La$_{2}$PdNi$_{3}$As$_{4}$ (P$\bar{4}$m2, No. 115) was studied in HISS, where its D(E) averaged from about 0.4 eV below to about 0.4 eV above E$_{F}$ equals 0.319 states/eV per atom.
Within PBEsol, Pt substituting for Ni in Mg5Ni (P-62m) (1 in 6) is found to have a D(E) averaged from about 0.4 eV below to about 0.4 eV above E$_{F}$ of 0.424 states/eV per atom.
Ni$_\text{Mn}$ in MnFeAl$_{4}$ (P4/mmm, No. 123) (1 in every 4 substituted) was studied in HSE06, where its D(E) averaged from about 0.4 eV below to about 0.4 eV above E$_{F}$ equals 0.063 states/eV per atom, its spin polarization near the Fermi level equals -20.38 %, its total spin moment per cell equals 2.981 Bohr magnetons and its largest on-site spin moment equals 2.280 Bohr magnetons.
Within MGGAC, W$_{4}$AlSe$_{8}$ (F$\bar{4}$3m, No. 216) is found to have a D(E) averaged from about 0.4 eV below to about 0.4 eV above E$_{F}$ of 0.570 states/eV per atom.
Within TM, TaW$_{7}$ (R$\bar{3}$m, No. 166) is found to have a D(E) averaged from about 0.4 eV below to about 0.4 eV above E$_{F}$ of 0.372 states/eV per atom.
W$_\text{Co}$ in Co$_{2}$AlSi$_{2}$ (P$\bar{3}$m1, No. 164) (1 in every 12 substituted) was studied in GAM, where its D(E) averaged from about 0.4 eV below to about 0.4 eV above E$_{F}$ equals 0.414 states/eV per atom.
copper germanium sulfide (Imm2, No. 44) was studied in HSE06, where its D(E) averaged from about 0.4 eV below to about 0.4 eV above E$_{F}$ equals 0.016 states/eV per atom.
As$_\text{Al}$ in hexagonal close-packed aluminum (1 in every 36 substituted) was studied in r2SCAN-L, where its D(E) averaged from about 0.4 eV below to about 0.4 eV above E$_{F}$ equals 0.417 states/eV per atom.
Within LDA, the Sc$_{2}$SeS (11$\bar{2}$0) surface (P6$_{3}$/mmc, No. 194) (7.3 Å slab) is found to have a D(E) averaged from about 0.4 eV below to about 0.4 eV above E$_{F}$ of 0.764 states/eV per atom.
Within r2SCAN+rVV10, Ag$_\text{Cu}$ in BaYCuNiO$_{5}$ (P4mm, No. 99) (1 in every 4 substituted) is found to have a D(E) averaged from about 0.4 eV below to about 0.4 eV above E$_{F}$ of 0.271 states/eV per atom, a spin polarization near the Fermi level of 50.34 %, a total spin moment per cell of 3.684 Bohr magnetons and a largest on-site spin moment of 1.147 Bohr magnetons.
Within r2SCAN, Tl substituting for In in Ir3InB (R-3m) (1 in 7) is found to have a D(E) averaged from about 0.4 eV below to about 0.4 eV above E$_{F}$ of 0.384 states/eV per atom.
Mg$_{3}$La$_{3}$PdAu$_{2}$ (P31m, No. 157) was studied in r2SCAN, where its D(E) averaged from about 0.4 eV below to about 0.4 eV above E$_{F}$ equals 0.798 states/eV per atom.
Within PBEsol, Nb$_\text{W}^{×}$ in Nb$_{2}$WSi$_{3}$C$_{6}$ (P3m1, No. 156) (48 atoms/cell) is found to have a D(E) averaged from about 0.4 eV below to about 0.4 eV above E$_{F}$ of 0.261 states/eV per atom.
Mo$_\text{Ru}$ (8-fold site) in V$_{4}$Ru$_{3}$Co (P4/mmm, No. 123) (1 in every 12 substituted) was studied in vdW-DF2, where its D(E) averaged from about 0.4 eV below to about 0.4 eV above E$_{F}$ equals 1.414 states/eV per atom, its spin polarization near the Fermi level equals 4.20 %, its total spin moment per cell equals 8.497 Bohr magnetons and its largest on-site spin moment equals 1.152 Bohr magnetons.
Ni$_{3}$Sn$_{2}$ (C2/m, No. 12) was studied in AM05, where its D(E) averaged from about 0.4 eV below to about 0.4 eV above E$_{F}$ equals 0.559 states/eV per atom.
Sn$_{8}$Ge$_{7}$Si (P3m1, No. 156) was studied in LDA (remark: doubtful), where its D(E) averaged from about 0.4 eV below to about 0.4 eV above E$_{F}$ equals 0.145 states/eV per atom.